Simulation summary

| Formula | Case | Theory | Remark | Result |
|---|---|---|---|---|
| a-Al2O3 with a surface OH coverage of 7.2 per nm² | Mo(CO)6 adsorbed on a full inhibitor layer of 2,2,6,6-tetramethyl-3,5-heptanedione (enol) (bound by Hthd + OH* → C11H19O2* + H2O; 1.8 per nm²), less one molecule per cell,, cell footprint 1.11 nm² | transition-state theory on optB88-vdW//r2SCAN+rVV10 | not checked against measurements; one patch of a glass that a learned potential made; the slab has a lower form; with estimated vibrations | Arrhenius activation energy of molecular desorption (250 °C) 0.78 eV; log10 of the rate constant of molecular desorption in s⁻¹ (150 °C) 7.1; log10 of the rate constant of molecular desorption in s⁻¹ (250 °C) 8.9; log10 of the rate constant of molecular desorption in s⁻¹ (350 °C) 10.1 |
| clean ruthenium (0001) surface | H2O adsorbed on a full inhibitor layer of benzaldehyde (bound by benzaldehyde → C7H5O* + ½ H2; 2.5 per nm²), cell footprint 1.57 nm² | transition-state theory on optB88-vdW//r2SCAN+rVV10 | r2SCAN+rVV10 missed its lab check on layers' densities and losses; includes a rearrangement of the surface | Arrhenius activation energy of molecular desorption (250 °C) 0.51 eV; log10 of the rate constant of molecular desorption in s⁻¹ (150 °C) 11.2; log10 of the rate constant of molecular desorption in s⁻¹ (250 °C) 12.4 |
| SiOCH model surface of methylated a-SiO2 (2.8 Si-CH3/nm², 1.4 OH/nm²) | tricarbonyl(trimethylenemethane)ruthenium adsorbed on a full inhibitor layer of butyltrihydroxysilane (bound by Si(nBu)(OH)3 → SiC4H11O3* + H*; 2.8 per nm²), cell footprint 1.45 nm² | transition-state theory on r2SCAN+rVV10 | not checked against measurements; one patch of a glass that a learned potential made; the slab may have a lower form; with estimated vibrations | Arrhenius activation energy of molecular desorption (250 °C) 0.50 eV; log10 of the prefactor of molecular desorption in s⁻¹ (250 °C) 17.6; log10 of the rate constant of molecular desorption in s⁻¹ (150 °C) 11.5; log10 of the rate constant of molecular desorption in s⁻¹ (250 °C) 12.7 |
| a-HfO2 with a surface OH coverage of 6.7 per nm² | HfCl4 adsorbed on a full inhibitor layer of trimethoxy(phenyl)silane (bound by SiPh(OMe)3 + H* → SiC8H11O2* + CH4O; 2.5 per nm²), cell footprint 1.19 nm² | transition-state theory on rev-vdW-DF2//r2SCAN+rVV10 | not checked against measurements; one patch of a glass that a learned potential made; with estimated vibrations | Arrhenius activation energy of molecular desorption (250 °C) 0.70 eV; log10 of the rate constant of molecular desorption in s⁻¹ (150 °C) 10.4; log10 of the rate constant of molecular desorption in s⁻¹ (250 °C) 12.0; log10 of the rate constant of molecular desorption in s⁻¹ (350 °C) 13.1 |
| a-TiO2 with a surface OH coverage of 4.1 per nm² | MoO2Br2 adsorbed, cell footprint 1.46 nm² | transition-state theory on r2SCAN+rVV10 | not checked against measurements; one patch of a glass that a learned potential made | Arrhenius activation energy of molecular desorption (250 °C) 1.29 eV; log10 of the prefactor of molecular desorption in s⁻¹ (250 °C) 18.5; log10 of the rate constant of molecular desorption in s⁻¹ (150 °C) 3.2; log10 of the rate constant of molecular desorption in s⁻¹ (250 °C) 6.1; log10 of the rate constant of molecular desorption in s⁻¹ (350 °C) 8.1; log10 of the rate constant of molecular desorption in s⁻¹ (450 °C) 9.5 |
| clean copper (111) surface | (cyclopentadienyl)tris(dimethylamido)hafnium adsorbed on a full inhibitor layer of hexafluoroacetylacetone (enol) (bound by Hhfac → C5HO2F6* + ½ H2; 2.7 per nm²), less one molecule per cell,, cell footprint 1.48 nm² | transition-state theory on optB88-vdW//r2SCAN+rVV10 | not checked against measurements; the inhibitors move aside, over an unknown barrier; with estimated vibrations | Arrhenius activation energy of molecular desorption (250 °C) 1.31 eV; log10 of the rate constant of molecular desorption in s⁻¹ (150 °C) 3.5; log10 of the rate constant of molecular desorption in s⁻¹ (250 °C) 6.5; log10 of the rate constant of molecular desorption in s⁻¹ (350 °C) 8.5 |
| amorphous Si3N4 with 4.3×10¹⁴ cm⁻² NH2 and 4.3×10¹⁴ cm⁻² NH | tricarbonyl(1,3-cyclohexadiene)ruthenium adsorbed on a full inhibitor layer of butanal (bound by butanal → C4H8O*; 0.9 per nm²), cell footprint 1.16 nm² | transition-state theory on HSE06-D3(BJ)//r2SCAN+rVV10 | not checked against measurements; one patch of a glass that a learned potential made; the slab has a lower form; with estimated vibrations | Arrhenius activation energy of molecular desorption (250 °C) 0.79 eV; log10 of the rate constant of molecular desorption in s⁻¹ (150 °C) 8.6; log10 of the rate constant of molecular desorption in s⁻¹ (250 °C) 10.5; log10 of the rate constant of molecular desorption in s⁻¹ (350 °C) 11.7 |
| clean tungsten (110) surface | bis(ethylbenzene)molybdenum adsorbed on a full inhibitor layer of butanal (bound by butanal → C4H7O* + ½ H2; 4.0 per nm²), cell footprint 1.48 nm² | transition-state theory on optB88-vdW//r2SCAN+rVV10 | not checked against measurements; with estimated vibrations | Arrhenius activation energy of molecular desorption (250 °C) 0.91 eV; log10 of the rate constant of molecular desorption in s⁻¹ (150 °C) 7.6; log10 of the rate constant of molecular desorption in s⁻¹ (250 °C) 9.7; log10 of the rate constant of molecular desorption in s⁻¹ (350 °C) 11.1 |
| AlN(0001) with 75% of the surface Al atoms bearing NH2 and 25% bearing NH3 | dicarbonyl(methylcyclopentadienyl)(nitrosyl)molybdenum adsorbed, cell footprint 1.00 nm² | transition-state theory on HSE06-D3(BJ)//r2SCAN+rVV10 | not checked against measurements; the polar slab has an unscreened field | Arrhenius activation energy of molecular desorption (250 °C) 0.63 eV; log10 of the rate constant of molecular desorption in s⁻¹ (150 °C) 10.2; log10 of the rate constant of molecular desorption in s⁻¹ (250 °C) 11.7; log10 of the rate constant of molecular desorption in s⁻¹ (350 °C) 12.6 |
| clean TiN(100) | RuO4 adsorbed on a full inhibitor layer of HCOOH (bound by HCOOH → CHO2* + ½ H2; 5.6 per nm²), less one molecule per cell,, cell footprint 1.78 nm² | transition-state theory on r2SCAN+rVV10 | not checked against measurements; with estimated vibrations | Arrhenius activation energy of molecular desorption (250 °C) 4.74 eV; log10 of the prefactor of molecular desorption in s⁻¹ (250 °C) 17.8; log10 of the rate constant of molecular desorption in s⁻¹ (150 °C) -38.7; log10 of the rate constant of molecular desorption in s⁻¹ (250 °C) -27.9; log10 of the rate constant of molecular desorption in s⁻¹ (350 °C) -20.6 |
| clean platinum (111) surface | tetrakis(dimethylamido)hafnium adsorbed on a full inhibitor layer of bis(dimethylamino)dimethylsilane (bound by SiMe2(NMe2)2 → SiC6H17N2* + ½ H2; 1.2 per nm²), cell footprint 1.67 nm² | transition-state theory on optB88-vdW//r2SCAN+rVV10 | not checked against measurements; with estimated vibrations | Arrhenius activation energy of molecular desorption (250 °C) 1.32 eV; log10 of the rate constant of molecular desorption in s⁻¹ (150 °C) 7.2; log10 of the rate constant of molecular desorption in s⁻¹ (250 °C) 10.2; log10 of the rate constant of molecular desorption in s⁻¹ (350 °C) 12.2 |
| clean molybdenum (110) surface | tricarbonyl(cycloheptatriene)molybdenum adsorbed on a full inhibitor layer of acetylacetone (enol) (bound by Hacac → C5H7O2* + ½ H2; 3.3 per nm²), cell footprint 1.54 nm² | transition-state theory on r2SCAN+rVV10 | not checked against measurements; with estimated vibrations | Arrhenius activation energy of molecular desorption (250 °C) 0.57 eV; log10 of the prefactor of molecular desorption in s⁻¹ (250 °C) 17.9; log10 of the rate constant of molecular desorption in s⁻¹ (150 °C) 11.1; log10 of the rate constant of molecular desorption in s⁻¹ (250 °C) 12.4 |